Simulation summary

| formula | space group | system | functional | static permittivity, as AMSET was given it | polar phonon's effective energy [meV] |
|---|---|---|---|---|---|
| chalcopyrite copper aluminum telluride | - | temperature: 900, bands: hse06, carriers: electrons, doping: 19 | phonons at Γ and the response to a field (r2SCAN) | 10.1 | 35 |
| chalcopyrite MgSnAs2 | I-42d | - | phonons at Γ and the response to a field (r2SCAN+rVV10) | 12.0 | 31 |